DFT results

Compound  System  Method  Remark  sum of the two in-plane components of the infrared intensity per cell [km/mol]
H-covered Si(001)-2×1  band of the Ge-H stretch of GeH2 bonded to two Si (the higher in wavenumber of 2 such; one mode per cell) at the reacting site before the step H* + H* → H2(g) (with one atom from each of two neighbouring top atoms that aren't dimerised (SiH-H and GeH-H); each site atom also has an outer H), 2.4 nm² cell  PBEsol  not checked against measurements; rough, from few k-points  160